Calculated properties

the gas-phase protolysis of the rhodium amidinate Rh(Me-amd)(CO)₂ by N₂H₄ to give Rh(NH₂NH)(CO)₂ + HMe-amd (HMe-amd: N,N'-dimethylacetamidine, Me-amd: N,N'-dimethylacetamidinate) was studied in transition-state theory with Eckart tunneling on ωB97M-V//ωB97X-D3(BJ) (remark: this method missed its lab check on rates; overstated, as the saddle lies below the reactants), where its log₁₀ of the rate coefficient in cm³ molecule⁻¹ s⁻¹ at 100 °C in the high-pressure limit equals -13.8, its log₁₀ of the rate coefficient in cm³ molecule⁻¹ s⁻¹ at 200 °C in the high-pressure limit equals -13.3, its log₁₀ of the rate coefficient in cm³ molecule⁻¹ s⁻¹ at 300 °C in the high-pressure limit equals -13.5 and its log₁₀ of the rate coefficient in cm³ molecule⁻¹ s⁻¹ at 400 °C in the high-pressure limit equals -13.7.

Within DFT-HSE06, a vacancy on the La sublattice (VLa) in rhombohedral LaAlO₃ in R-3c (net spin 4 μB at charge +1 and 3 μB at charge 0) (remark: the spin is unsure; such values missed their lab check) is found to have an effective vibrational energy ħΩ of the charge +1 state along the +1/0 configuration coordinate of 23 meV, an E(q = 0, Req of q = +1) − E(q = 0, Req of q = 0) of 0.99 eV, a HR factor, q = 0, starting at the q = +1 geometry of 28, an effective vibrational energy ħΩ of the charge 0 state along the +1/0 configuration coordinate of 28 meV and a full width at half maximum of the emission band at 0 K for electron capture at charge +1 of 0.44 eV.

Within DFT-PBEsol, the band of the rock of CH3 bonded to C (the 2nd highest in wavenumber of 5 such; 2 modes per cell) at the reacting site after the step O-HfCl3* + tBuOH → O-HfCl2(OtBu)* + HCl (earlier: HfCl4 binds at O-H and loses Cl as HCl) on α-cristobalite SiO₂(101) surface with 4.9 single silanol groups per nm² (1.6 nm² cell) (remark: not checked against measurements; the product may have lower forms; rough, from few k-points) is found to have a sum of the two in-plane components of the infrared intensity per cell of 30 km/mol.

The S-H pair (S_C–Hᵢ) in 4H-SiC (4H polytype, charge +1, on the C site with 4 Si at 1.89 Å, atom: Si with 1 H at 1.50 Å, 3 C at 1.86 Å and 1 S at 2.34 Å, 1.5 Å from the defect) was studied in r2SCAN ΔSCF (remark: such values missed their lab check; the frozen core may make Si's shifts 10 to 20% too large), where its Si 2p core-level shift relative to the same site in the perfect crystal equals 0.12 eV, its ΔEB(Si 2p) relative to the perfect-crystal Si site average equals 0.14 eV, its initial-state Si 2p binding-energy shift with respect to the corresponding site in the pristine crystal equals 0.19 eV and its final-state term of the Si 2p CLS (referenced to the equivalent site in the defect-free bulk) equals -0.07 eV.

an intermediate of the gas-phase ligand exchange Ir(hfac)(CO)2 + AlCl3 → IrCl(CO)2 + Al(hfac)Cl2 (singlet, with both the old and the new bonds; hfac: hexafluoroacetylacetonate) was studied in ωB97X-D3(BJ), where its d(Al–O) for the bond formed by the reaction equals 1.79 Å and its Al–O Mayer BO (bond made in the reaction) equals 0.79.

A Ga atom (with a share of the trapped electrons; neighbours O at 1.87, 1.94 and 1.98 Å; nearest metal Ga at 2.43 Å; 1.41 Å from the defect) at an O vacancy (charge 0; the missing O was bonded to 3 Ga; nearest metals Ga at 1.4 Å, Ga at 1.6 Å, Ga at 2.3 Å, Ga at 3.1 Å and Ga at 3.6 Å) in non-crystalline Ga₂O₃ was studied in HSE06 on r2SCAN geometries (remark: such values missed their lab check; a learned potential made the glass; the sign means little, as η is near 1), where its ⁷¹Ga quadrupole coupling C_Q (eQV_zz/h) equals 18.9 MHz and its EFG tensor asymmetry equals 0.90.

Si on O's site in rutile SnO2 in P42/mnm was studied in DFT-HSE06 (remark: an unsure finite-size correction; the host's gap may be too narrow), where its (6+/4+) thermodynamic transition level above the valence band edge equals 1.35 eV and its (6+/4+) thermodynamic transition level below the conduction band edge equals 1.51 eV.

Within HSE06 on r2SCAN geometries, an O atom (bonded to 4 Zn; 3.60 Å from the defect) at interstitial H (charge +1; as a hydroxyl; nearest metals Zn at 2.3 Å, Zn at 2.4 Å, Ga at 2.5 Å, Zn at 2.5 Å and Zn at 2.5 Å) in Ga-Zn-O in the amorphous phase (Ga:Zn at. ratio 1:2) (remark: such values missed their lab check; a learned potential made the glass) is found to have a nuclear quadrupole coupling constant C_Q of ¹⁷O of 1.37 MHz.

Within rev-vdW-DF2, the elementary step HCl* → Cl* + H* on the Si-terminated PtSi(011) surface in the b < a < c axis setting, bearing 10.1 pre-adsorbed F per nm² (1.58 nm² cell) (remark: this method missed its lab check on clean surfaces' barriers; the surface itself rearranges; the layer rearranges into a lower form than its reference; an adsorbed state may be short-lived; the layer has a lower arrangement that the search missed; the barrier may be far too high, as the path may not begin at the reactant's lowest pose; counts from the reactant's rearranged layer; the top may be too high, as its layer is in a higher form than the reactant's; may include a further rebuilding of the surface; the saddle is mainly another motion than the bond's breaking) is found to have an intrinsic activation energy of the surface step, from the adsorbed reactant of 0.55 eV.

Within PBEsol ΔSCF on r2SCAN+rVV10 geometries, a surface In atom (bonded to 3 P, and to O of the adsorbate; 0.5 Å below the adsorbate-free surface's top heavy atom) beside intact adsorbed RuO4 on clean InP(110) surface (coverage 0.68 per nm²) (remark: its lab check passed, but had no case like this; partly dissociated, with a bond stretched by over 18%; at best metastable, as a reacted form is lower) is found to have an In 3d5/2 binding energy shift relative to the substrate peak of 0.17 eV.

Within RPBE//rev-vdW-DF2, CH* on Al-terminated NiAl(100) (remark: the same calculation in rev-vdW-DF2 missed its lab check) is found to have a formation energy ΔEf with respect to gaseous CH₄ and H₂ of 0.89 eV.

A metal with a share of the trapped electrons at an O vacancy holding one H (charge -1; with two electrons trapped on metals) in In-Zn-O in the amorphous phase (In:Zn at. ratio 1:5) was studied in HSE06 on r2SCAN geometries (remark: such values missed their lab check, which had only other elements; a learned potential made the glass; most sites may ionize in a larger cell; some sites include a lasting rearrangement of the glass; most sites are probably less stable than at charge +1), where its mean magnitude of the ¹¹⁵In quadrupolar coupling constant C_Q over 10 sites where that atom is In equals 308 MHz, its ¹¹⁵In C_Q magnitude (min. of 10 In sites) equals 137 MHz, its largest ¹¹⁵In NMR quadrupolar coupling magnitude C_Q among 10 sites where the atom in question is indium equals 483 MHz and its standard deviation (1σ) of the magnitude of the ¹¹⁵In quadrupolar coupling constant C_Q over 10 In sites equals 107 MHz.